{"compound": "Sn2VO3(BO3)", "space_group": "Pc", "method": "r²SCAN+rVV10", "calculated electronic band gap [eV]": 0.0}
{"compound": "ZrMoO4", "space_group": "I4_1/amd", "method": "r²SCAN+DMFT on the frontier bands at 600 K", "instantaneous local magnetic moment along one axis from DMFT on the frontier bands [μB]": 1.99}
{"compound": "AlRuO4", "space_group": "I41md", "method": "HSE06", "calculated electronic band gap [eV]": 1.5}
{"compound": "Cr2SnBi4", "space_group": "P2_1/m", "method": "r²SCAN+rVV10", "calculated density [g cm⁻³]": 9.17, "formation energy ΔEcp relative to the most competing phases [meV/atom]": 70, "cohesive energy (E_coh) [eV atom⁻¹]": 2.95, "Fermi-level density of states [per eV per atom]": 0.33}
{"compound": "Bi2Mg10Te7", "space_group": "Imm2", "system": "(130) surface", "method": "r²SCAN+rVV10", "remark": "perhaps lowered by a distortion", "surface formation energy [J m⁻²]": 0.5}
{"compound": "MgAg4Bi2", "space_group": "C2/m", "method": "r²SCAN+rVV10", "formation enthalpy [eV atom⁻¹]": 0.0}
{"compound": "TiSe5", "space_group": "Cmcm", "method": "rev-vdW-DF2", "calculated density [g cm⁻³]": 5.05, "formation energy ΔEcp relative to the most competing phases [meV/atom]": -11, "Fermi-level density of states [per eV per atom]": 0.01}
{"compound": "PbSn6GeS8", "space_group": "Pm", "method": "HSE06", "calculated electronic band gap [eV]": 1.2}
{"compound": "LaCuSiTeS3", "space_group": "P-1", "system": "without spin polarization", "method": "r²SCAN+rVV10", "formation enthalpy [eV atom⁻¹]": -1.0}
{"compound": "Ca3FeRhO6", "space_group": "R-3c", "method": "r²SCAN+U", "formation enthalpy [eV atom⁻¹]": -2.4}
{"compound": "Cd2VO3(PO4)", "space_group": "P2_1", "method": "HSE06, on r²SCAN's cells", "dE_g/dP (HSE06) [meV per GPa]": 15, "HSE06 hydrostatic gap deformation potential ∂Eg/∂ln V [eV]": -1.44}
{"compound": "Ca3Sn3O4", "space_group": "P-3m1", "method": "r2SCAN", "volume [A^3/atom]": 18}
{"compound": "TiMo2N4", "space_group": "Pnnm", "method": "r2SCAN", "formation enthalpy [eV atom⁻¹]": -1.0}
{"compound": "PbZr3O2", "space_group": "Immm", "method": "r²SCAN+rVV10", "magnetic moment per atom [μB per atom]": 0.0}
{"compound": "Nb5CuB3", "space_group": "Cmcm", "method": "PET-MAD, harmonic, on a structure that the potential relaxed and DFT didn't", "frequency of the softest zone-centre optic mode with a machine-learning interatomic potential (negative when imaginary) [cm-1]": 31, "highest Γ-point phonon frequency without LO-TO splitting (machine-learning potential) [cm-1]": 659, "lowest vibrational wavenumber among modes that double the unit cell (machine-learned force field, negative when imaginary) [cm-1]": 12, "imaginary soft-mode frequency from an ML potential (most negative value, 0 if none) [cm-1]": 0, "highest phonon wavenumber calculated with a machine-learning force field [cm-1]": 659, "⟨ωph⟩ (ML potential) [cm-1]": 305}
{"compound": "BaCaAu2As2", "space_group": "Pnnm", "method": "HSE06 with spin-orbit coupling", "HSE06+SOC band gap [eV]": 0.00, "E_inv (HSE06, negative for inverted bands) [eV]": -0.59}
{"compound": "Mn2Rh3O8H", "space_group": "R-3m", "method": "r2SCAN", "remark": "the magnetic order is undecided", "largest atomic magnetic moment [μB]": 2.93, "Js [T]": 0.00}
{"compound": "Rh2Si3Bi", "space_group": "Pm", "method": "r2SCAN", "magnetic moment per atom [μB per atom]": 0.0}
{"compound": "FePd2Au", "space_group": "I4/mmm", "system": "(213) surface", "method": "r2SCAN", "surface formation energy [J m⁻²]": 1.6}
{"compound": "BaLa4Si3O13", "space_group": "P6_3", "method": "HSE06", "calculated electronic band gap [eV]": 6.5}
{"compound": "HfTa2Sn3", "space_group": "P6/mmm", "method": "r2SCAN", "volume [A^3/atom]": 24}
{"compound": "TiIrO4", "space_group": "Cmmm", "method": "r2SCAN", "calculated density [g cm⁻³]": 8.01, "formation energy ΔEcp relative to the most competing phases [meV/atom]": 20, "cohesive energy (E_coh) [eV atom⁻¹]": 5.98, "Fermi-level density of states [per eV per atom]": 0.25}
{"compound": "Mn3CoPd2", "space_group": "P4/mmm", "method": "r2SCAN", "calculated electronic band gap [eV]": 0.0}
{"compound": "B5O3N3", "space_group": "Pmmn", "method": "r2SCAN", "formation enthalpy [eV atom⁻¹]": -1.9}